DFT results

We ran r²SCAN+rVV10 on wurtzite BeO (P6$_3$mc, No. 186) and found that its bulk modulus is 228 GPa. As measured, it has a bulk modulus of 224.4 GPa (hexagonal, from single-crystal elastic constants). We ran r2SCAN meta-GGA on tetragonal GeS$_2$ (I$\bar{4}$2d, No. 122) and found that its bulk modulus is 24 GPa. Experimentally, GeS2 (amorphous) has a bulk modulus of 13.5 GPa. We ran r2SCAN meta-GGA on orthorhombic InBF$_4$ (Pnma, No. 62) and found that its bulk modulus is 19 GPa. We ran r2SCAN meta-GGA on monoclinic Cu$_3$In$_3$O$_8$ (P2$_1$/c, No. 14) and found that its bulk modulus is 147 GPa. We ran r²SCAN+rVV10 on cubic Ta$_5$W$_3$ (Im$\bar{3}$m, No. 229) (spin polarisation off) and found that its bulk modulus is 249 GPa. We ran r2SCAN meta-GGA on tetragonal Ca$_3$Ga$_2$Sn$_3$O$_{12}$ (I4$_1$/acd, No. 142) and found that its bulk modulus is 127 GPa. When rhombohedral Li$_5$Sn$_2$ (R$\bar{3}$m, No. 166) is calculated with r2SCAN meta-GGA, the bulk modulus is 32 GPa. When orthorhombic Ca$_2$Ir$_2$Zn (Immm, No. 71) is calculated with r2SCAN meta-GGA, the bulk modulus is 96 GPa.